hexagonal InNi₂; DFT-PBE (remark: doubtful: the average over energy may be far from the value at the Fermi level itself, and can even change the other way); density of states within about 0.2 eV of the Fermi level 0.620 states/eV per atom
WTiO4 in I-4m2; DFT (LDA); density of states within about 0.2 eV of the Fermi level 0.327 states/eV per atom
RuIrGeSi in Pmn2₁; DFT-PBE; density of states within about 0.2 eV of the Fermi level 0.338 states/eV per atom
Nb2AlC MAX phase in P63/mmc; RPBE; density of states within about 0.2 eV of the Fermi level 0.404 states/eV per atom
V₂SeS in P-6m2; DFT-r2SCAN; density of states within about 0.2 eV of the Fermi level 0.820 states/eV per atom; mean Fermi velocity 3.171 10⁵ m/s
ZrHfCo₄Si₄ in C2/m, biaxial ε∥ = -0.8%, (001) plane; PBE+rVV10L; density of states within about 0.2 eV of the Fermi level 0.520 states/eV per atom
WAsI in P-6m2, at a pressure of 1 GPa; PBE+D3(BJ); density of states within about 0.2 eV of the Fermi level 0.738 states/eV per atom
Sr2TiNbO6 in I4/m, +2% uniaxial strain along [100]; DFT-PBEsol; density of states within about 0.2 eV of the Fermi level 0.212 states/eV per atom; energy relative to the unstrained cell 3.210 meV/atom; uniaxial stress, positive in tension 4.458 GPa
Ni₂BaAsSb in I4mm, +4.5% [001] uniaxial strain; DFT-PBEsol; density of states within about 0.2 eV of the Fermi level 0.737 states/eV per atom; energy relative to the unstrained cell 3.041 meV/atom; uniaxial stress, positive in tension 1.004 GPa
γ′-Co₃Ta, biaxial ε∥ = +1.5%, (111) plane; DFT-PBEsol; density of states within about 0.2 eV of the Fermi level 1.038 states/eV per atom; mean Fermi velocity 2.429 10⁵ m/s; mean in-plane stress, positive in tension 8.153 GPa
PbGe₉ in Imm2, -3% [100] uniaxial strain; PBEsol+SOC; density of states within about 0.2 eV of the Fermi level 0.089 states/eV per atom
ReSSe, sheet; DFT-PBE; density of states within about 0.2 eV of the Fermi level 0.864 states/eV per atom
3R-NbS2 in R3m; SCAN; density of states within about 0.2 eV of the Fermi level 0.829 states/eV per atom; mean Fermi velocity 2.536 10⁵ m/s
AlBNAs in R3m, in the unit cell of AlBNP; DFT-PBEsol; density of states within about 0.2 eV of the Fermi level 0.040 states/eV per atom
TiCuO₂ in R-3m, biaxial ε∥ = +4.5%, (0001) plane; DFT-PBEsol; density of states within about 0.2 eV of the Fermi level 0.806 states/eV per atom; mean Fermi velocity 2.051 10⁵ m/s; energy relative to the unstrained cell 29.39 meV/atom; mean in-plane stress, positive in tension 8.352 GPa
B11 AgZr; DFT-r2SCAN; density of states within about 0.2 eV of the Fermi level 0.526 states/eV per atom; mean Fermi velocity 5.005 10⁵ m/s
Hg₂SrSi₂ in Imm2, biaxial ε∥ = -2.4%, (001) plane; DFT-PBE; density of states within about 0.2 eV of the Fermi level 0.297 states/eV per atom; energy relative to the unstrained cell 8.552 meV/atom; mean in-plane stress, positive in tension -2.410 GPa
Ni₄SiHf₃ in Pm; DFT-PBE; density of states within about 0.2 eV of the Fermi level 0.585 states/eV per atom
NbZrHfN₃ in Imm2; DFT (LDA); density of states within about 0.2 eV of the Fermi level 0.321 states/eV per atom
NbWS₂Se₂ in P-6m2; LDA (VWN); density of states within about 0.2 eV of the Fermi level 0.486 states/eV per atom
MoSiC₂ in P-4m2; DFT-PBE; density of states within about 0.2 eV of the Fermi level 0.694 states/eV per atom; mean Fermi velocity 3.792 10⁵ m/s; Drude plasma energy (mean over directions) 5.290 eV; Drude plasma energy (in the basal plane) 5.527 eV; Drude plasma energy (along c) 4.782 eV; resistivity times mean free path, ρλ (mean over directions) 8.093 10⁻¹⁶ Ω m²
CoNbSe4 in P-6m2, -1.5% biaxial strain in the (0001) plane, other dimensions held; vdW-DF-C09; density of states within about 0.2 eV of the Fermi level 0.744 states/eV per atom; energy relative to the unstrained cell 5.582 meV/atom; mean in-plane stress, positive in tension -3.312 GPa
rock-salt TiN in Fm-3m, -4.5% biaxial strain in the (001) plane, other dimensions held; DFT (LDA); density of states within about 0.2 eV of the Fermi level 0.346 states/eV per atom; mean Fermi velocity 8.140 10⁵ m/s; energy relative to the unstrained cell 115.6 meV/atom; mean in-plane stress, positive in tension -49.87 GPa
Al₂CuNi in P4/mmm, +2% [001] uniaxial strain; DFT-PBE; density of states within about 0.2 eV of the Fermi level 0.232 states/eV per atom; mean Fermi velocity 9.127 10⁵ m/s; energy relative to the unstrained cell 0.567 meV/atom